[DFT-r2SCAN] BaMg3La2 in P4/mmm, (101) surface, 11.4 Å film: average distance from each atom to its closest neighbor = 3.397 Å, slab thickness d between the centres of the outermost atoms = 10.00 Å, shortest nearest-neighbor distance = 3.194 Å